At the MACE-MPA-0+D3(BJ) (machine-learned potential) level, rubidium oxide (RbO) [Immm] shows a ΔHf of -1.24 eV per atom. As measured, it has a formation enthalpy of -472 kJ/mol for Rb2O2 (298 K).
According to DFT-PBEsol, CdSnSeS [R-3m] (4 + 4 superlattice) has a D_calc of 6.150 g/cc, an average nearest-neighbor distance of 2.813 Å, an a-axis lattice constant of 4.052 Å, a c-axis length of 77.98 Å, a S–neighbour distance averaged over the 6 closest atoms of 2.812 Å and a Se–neighbour distance averaged over the 6 closest atoms of 2.888 Å.
At the PET-OMAD-S+D3(BJ) (machine-learned potential) level, an atomically thin sheet of calcium chloride (CaCl2) (two layers, parallel, Cl over Cl) shows a binding energy per unit area between the two layers of 0.157 J m⁻².
According to DFT (LDA), an atomically thin sheet of niobium sulfide (NbS2) (two layers, parallel, S over S) has a work function of 6.34 eV.
According to PBE+D3(BJ), an atomically thin sheet of InBiSeTe2 (two layers, turned 180°, Te over Se) (remark: doubtful) has an ionization potential (IP) of 5.44 eV.
According to MACE-MPA-0 (machine-learned potential), CdMgGe2As4 [P2221] (2 + 2 superlattice) has a modulus of rigidity (Hill average) of 19.61 GPa, an E_Hill of 52.53 GPa, a polycrystalline Poisson's ratio ν (Hill average) of 0.340, a longitudinal sound speed in the polycrystalline material of 4.167 km/s, a transverse wave speed cT in a polycrystalline solid of 2.054 km/s and a Debye characteristic temperature from elastic data of 231.8 K.
According to DFT-r2SCAN, HfVO4 [Cmmm] (1 + 1 superlattice) has a calculated energy band gap of 0.29 eV.
According to DFT-PBE, HfZrN2 [P-6m2] has an a-axis lattice constant of 3.174 Å, a c-axis length of 5.473 Å, a D_calc of 10.35 g/cc, an average nearest-neighbor distance of 2.281 Å and a N–neighbour distance averaged over the 6 closest atoms of 2.287 Å.
According to PBEsol+D3, an atomically thin sheet of BiSbSe2Te (two layers, parallel, Se over Se) has an ionization potential (IP) of 5.46 eV.
At the DFT-PBE level, gallium aluminum selenide (GaAlSe3) [Cc] shows an average volume per atom of 26.2 Å³/atom.
According to DFT-PBEsol, Ga3P2As [Cm] has a ΔHf of -0.36 eV per atom.
According to DFT-PBE, AlGaIn2As2P2 [Pmm2] (1 + 1 superlattice) has an average volume per atom of 24.9 Å³/atom.